Computed values

Formula	Space group	Case	Functional	Largest spin moment on one atom [μB]
Rb2BaIrO4	P-4m2	-	optPBE-vdW	1.580
BaMn2F6	P-31m	-	HSE06	4.646
FeInO4	I41md	cell parameters taken from FeAlO4	r2SCAN	2.083
Gd3Pd6In2Sn3	Pmmn	-	PBE+U	6.950
BiTl2FeO6	P1	magnetic configuration: parallel	HISS	4.078
CrGaF6	P3	-	vdW-DF2	2.768
CaMg2MnSe4	Fmmm	-	HSE06	4.496
CuMnPO5	P-1	-	PBEsol	3.488